DFT results

The recoil ejection of SiF from the surface of Si$_{0.5}$Ge$_{0.5}$ (100) (2×1) dimer-reconstructed surface, one H per dimer atom, partly F-substituted (1.6 F/nm² in place of H) (7.872 eV recoil along the outward surface normal applied to SiF as a unit, 1 Si-Si and 2 Si-Ge surface bonds, Si 1.55 Å beneath the topmost atom, 1.22 nm² supercell, T = 0 K, single MD trajectory) was studied in r2SCAN molecular dynamics, where its kinetic energy of SiF along the surface normal at t = 10.3 fs equals 6.72 eV, its kinetic energy of SiF along the surface normal at t = 19.3 fs equals 4.93 eV, its kinetic energy of SiF along the surface normal at t = 32.8 fs equals 3.08 eV, its kinetic energy of SiF along the surface normal at t = 47.8 fs equals 2.35 eV, its kinetic energy of SiF along the surface normal at t = 64.3 fs equals 1.83 eV and its kinetic energy of SiF along the surface normal at t = 83.8 fs equals 1.29 eV.